Simulation summary

## WSi2N4 on BiI3
r2SCAN+rVV10 with HSE06 band edges results
electron barrier from BiI3 into WSi2N4: 1.690 eV

## 2D heterostructure SnS2/HfNI
r2SCAN+rVV10 with HSE06 band edges results
electron barrier from HfNI into SnS2: -1.064 eV

## SnSe2 on ZrNCl
r2SCAN+rVV10 with HSE06 band edges results
electron barrier from ZrNCl into SnSe2: -0.529 eV

## 2D heterostructure HfNCl/GaS
r2SCAN+rVV10 with HSE06 band edges results
electron barrier from GaS into HfNCl: -0.597 eV

## 2D heterostructure BiOI/WSi2N4
r2SCAN+rVV10 with HSE06 band edges results
electron barrier from WSi2N4 into BiOI: -1.827 eV

## 2D heterostructure PtSTe/MoTe2
r2SCAN+rVV10 with HSE06 band edges results
electron barrier from MoTe2 into PtSTe: -0.048 eV

## 2D heterostructure WS2/SnSb2Te4
r2SCAN+rVV10 with HSE06 band edges results
electron barrier from SnSb2Te4 into WS2: 0.650 eV

## 2D heterostructure MoSSe/HfSSe
r2SCAN+rVV10 with HSE06 band edges results
electron barrier from HfSSe into MoSSe: 1.112 eV

## PtSeS on BiOBr
r2SCAN+rVV10 with HSE06 band edges results
electron barrier from BiOBr into PtSeS: 0.220 eV

## 2D heterostructure TeO2/BiOI
r2SCAN+rVV10 with HSE06 band edges results
electron barrier from BiOI into TeO2: 1.941 eV

## 2D heterostructure HfS2/WSe2
r2SCAN+rVV10 with HSE06 band edges results
electron barrier from WSe2 into HfS2: -1.325 eV

## MoTeSe on ZrS2
r2SCAN+rVV10 with HSE06 band edges results
electron barrier from ZrS2 into MoTeSe: 0.748 eV

## GaS on GeSe
r2SCAN+rVV10 with HSE06 band edges results
electron barrier from GeSe into GaS: -0.344 eV

## 2D heterostructure GaSe/PdSe2
r2SCAN+rVV10 with HSE06 band edges results
electron barrier from PdSe2 into GaSe: 0.300 eV

## BiOI on PtSe2
r2SCAN+rVV10 with HSE06 band edges results
electron barrier from PtSe2 into BiOI: -0.707 eV

## 2D heterostructure antimonene/ZnPS3
r2SCAN+rVV10 with HSE06 band edges results
electron barrier from ZnPS3 into antimonene: -0.030 eV

## Mo0.5W0.5Se2 on MoSe2
r2SCAN+rVV10 with HSE06 band edges results
electron barrier from MoSe2 into Mo0.5W0.5Se2: 0.157 eV

## 2D heterostructure SnS/HfSeS
r2SCAN+rVV10 with HSE06 band edges results
electron barrier from HfSeS into SnS: 1.540 eV

## PtSeTe on Mo0.25W0.75Te2
r2SCAN+rVV10 with HSE06 band edges results
electron barrier from Mo0.25W0.75Te2 into PtSeTe: -0.026 eV

## HfSe2 on PtTeSe
r2SCAN+rVV10 with HSE06 band edges results
electron barrier from PtTeSe into HfSe2: -0.222 eV

## 2D heterostructure CdI2/GaS
r2SCAN+rVV10 with HSE06 band edges results
electron barrier from GaS into CdI2: -0.026 eV

## 2D heterostructure PtTe2/WSSe
r2SCAN+rVV10 with HSE06 band edges results
electron barrier from WSSe into PtTe2: -0.579 eV

## WSeTe on Mo0.25W0.75S2
r2SCAN+rVV10 with HSE06 band edges results
electron barrier from Mo0.25W0.75S2 into WSeTe: 0.700 eV

## 2D heterostructure MoS2/BiI3
r2SCAN+rVV10 with HSE06 band edges results
electron barrier from BiI3 into MoS2: 0.491 eV